DFT results

Q: What does r2SCAN+rVV10 give for TlIBr2 (No. 166)?
A: The energy of formation is -0.43 eV/atom.

Q: What does r²SCAN give for Ti4Ni2P3 (No. 38)?
A: The energy of formation is -1.13 eV/atom.